Calculated properties

Q: What does DFT-LDA give for tetragonal CaFe2B2 in I4/mmm, #139?
A: The ΔE_f is -0.35 eV per atom.